## (101) surface of α-cristobalite SiO₂ with a single-silanol density of 4.9 nm⁻², etch step (*O)3Si(NH2) + HCl(g) → (*O)3SiCl + NH3(g) (HCl replacing NH2), 1.63 nm² slab model
r2SCAN+rVV10 results
ΔE_ZPE (separated reactants → separated products): 0.06 eV

## single Sn atom on free-standing monolayer 1H-MoSe₂ with a V_MoSe3 vacancy complex (one Mo and three neighbouring Se, cut from the upper face)
r2SCAN+rVV10 results
remark: this method missed its lab check; the top is a crossing of two electronic states
energy of the transition state for crossing the sheet, with the free atom as zero: -2.85 eV
energy at the through-sheet saddle point with respect to bulk tin: 0.54 eV
transition-state energy for passing through the sheet, relative to an adatom on the pristine sheet: -1.73 eV

## gas-phase negative ion formation via e⁻ + SiCl(OH) → Si(OH) + Cl⁻
CCSD(T)//ωB97X-D3(BJ) results
remark: not checked against measurements
thermodynamic energy threshold E_thr at 0 K: 1.08 eV

## Ti(NH)F₂(ads) → TiNF₂(ads) + H(ads) on TiN(100) with mixed N/Ti termination
r2SCAN+rVV10//rev-vdW-DF2 results
remark: this method puts whole depositions too far uphill
ΔE of reaction with adsorbates at infinite separation: 0.50 eV